Simulation summary

With optB88-vdW, we obtain for Al₈PAs₃Sb₄ [#5] (+0.75% strain applied along the [010] axis) a calculated direct gap Eg,dir of 1.421 eV.
Calculations on BaRu₂SiP [#107] with PET-OMat-S (machine-learned potential) yield an atomic volume of 20.6 A^3/atom.
Calculations on Cs2FeF5 [P4/mmm] with PBEsol+DMFT yield a largest lasting magnetic moment of any d shell in the paramagnetic regime of 4.800 μ_B and a highest instantaneous on-site magnetic moment of the d electrons of 4.818 μ_B.
Calculations on PbTi2SnO6 [Amm2] with HSE06 hybrid DFT yield an atomic volume of 13.6 A^3/atom.